DFT results

The (0001) face of hexagonal GaSc3 (space group #194) (9.8 Å film) was studied in PBEsol, where its electronic density of states near the Fermi level (within about 0.2 eV) equals 1.613 states/eV per atom.

Within r2SCAN+SOC, hexagonal In3AgAu2Ca3 (space group #189) (remark: doubtful) is found to have an electronic density of states near the Fermi level (within about 0.2 eV) of 0.462 states/eV per atom.

Within HSE03, the (11-20) surface of Sr2LaRh (space group R3m) (4.1 Å film) (remark: doubtful: the cells may differ in a second way, such as a distortion that only some of them made, so their differences needn't come from the stated change) is found to have an electronic density of states near the Fermi level (within about 0.2 eV) of 1.144 states/eV per atom.

Within r2SCAN+D4, the (100) face of tetragonal Al2Ag2La (space group #139) (9.0 Å film) is found to have an electronic density of states near the Fermi level (within about 0.2 eV) of 0.666 states/eV per atom.

The (110) face of orthorhombic FeZr3N (space group #63) (9.3 Å film) was studied in HSE06, where its electronic density of states near the Fermi level (within about 0.2 eV) equals 0.574 states/eV per atom.

tetragonal Zn2CuAg (space group #119) was studied in LDA, where its electronic density of states near the Fermi level (within about 0.2 eV) equals 0.226 states/eV per atom and its average Fermi velocity equals 12.31 10⁵ m/s.

Within PBEsol, hexagonal GaPd2La (space group #194) is found to have an electronic density of states near the Fermi level (within about 0.2 eV) of 0.515 states/eV per atom.

Within r2SCAN, a (001)-oriented film of AuPtCa4 (about 11 Å thick (on the ordered crystal's own axes), with Cd for the outermost Ca) is found to have an electronic density of states near the Fermi level (within about 0.2 eV) of 0.623 states/eV per atom.

The (11-20) face of hexagonal CuNb2C (space group #194) (6.2 Å film) was studied in r2SCAN+SOC, where its electronic density of states near the Fermi level (within about 0.2 eV) equals 0.736 states/eV per atom.

The (110) face of tetragonal Al3Rh2Fe (space group #123) (8.3 Å film) was studied in PBEsol, where its electronic density of states near the Fermi level (within about 0.2 eV) equals 0.723 states/eV per atom, its spin polarisation near the Fermi level equals -58.44 % and its largest local magnetic moment (spin contribution) equals 2.020 μ_B.

Within LDA, the (10-10) face of hexagonal Cu4Hf3Si2 (space group #189) (21.6 Å film) is found to have an electronic density of states near the Fermi level (within about 0.2 eV) of 0.432 states/eV per atom.

Within PBEsol, La6RhCo (space group R-3) is found to have an electronic density of states near the Fermi level (within about 0.2 eV) of 1.135 states/eV per atom, a modulus of rigidity (Hill average) of 14.30 GPa, a VRH Young's modulus of 37.87 GPa, a C11 of 54.88 GPa, a C12 of 25.91 GPa and a C13 of 24.67 GPa.